Q: What does ωB97M-V//ωB97X-D3(BJ) give for vapor-phase Ni(PF₃) splitting into one nickel atom and PF₃ (remark: not checked against measurements; unsure, as CCSD(T) disagrees; the double hybrid and the other functionals disagree)?
A: The 0 K bond dissociation energy is 1.14 eV.

Q: What does r²SCAN-D4//ωB97X-D3(BJ) give for the reaction WSCl₃(g) → WCl₃(g) + S(g) (remark: not checked against measurements)?
A: The 0 K bond dissociation energy is 5.17 eV.

Task: estimate the PBE0-D3(BJ)//ωB97X-D3(BJ) result for the gas-phase dissociation InH(OH)2 → InH(OH) + OH (remark: not checked against measurements).
Answer: 0 K bond dissociation energy 3.59 eV

Q: What does PBE0-D3(BJ)//ωB97X-D3(BJ) give for the gas-phase dissociation AlCl(OMe) → Al(OMe) + Cl (remark: not checked against measurements)?
A: The 0 K bond dissociation energy is 3.06 eV.